At the RPBE-D3//r2SCAN+rVV10 level, Ta(NMe2)5 adsorbed on hydroxylated β-Ga2O3(010), with 5.8 terminal OH and 5.8 bridging OH per nm² (coverage 0.73 per nm², intact) (remark: not checked against measurements) shows an adsorption energy (negative if bound) of -0.98 eV.
According to hybrid DFT (HSE06), Zn substituting for Ga neighboring In substituting for Ga in GaN (net magnetization 1 μB (q = 0), 0 μB (q = -1)) (remark: such energies were too low in their lab check) has a vertical emission energy if radiative (electron capture at charge 0) of 2.37 eV and a vertical photoionization energy (hole release from charge 0) of 0.84 eV.
According to ωB97X-D3(BJ), gaseous Mn(NH2)(CO)3 (name: amidotricarbonylmanganese) has a Mn-N distance of 1.812 Å, a shortest Mn-C distance (center to ligand) of 1.786 Å, a longest Mn-C distance (center to ligand) of 1.817 Å, a smallest C-Mn-C angle of 91 degrees, a largest C-Mn-C angle of 92 degrees and a smallest C-Mn-N angle of 100 degrees.
According to LAK on r2SCAN geometries, an O atom (bonded to 2 Ga and 1 Zn; 2.62 Å from the defect) at interstitial H (charge -1; as H on metal; nearest metals Zn at 1.7 Å, Ga at 1.7 Å, Ga at 3.2 Å, Ga at 3.3 Å and Ga at 3.4 Å) in amorphous Ga-Zn-O with Ga:Zn = 2:1 (remark: such values missed their lab check; a learned potential made the glass; usually not the lowest form at this charge; includes a lasting rearrangement of the glass) has a quadrupole coupling C_Q of ¹⁷O of 5.33 MHz.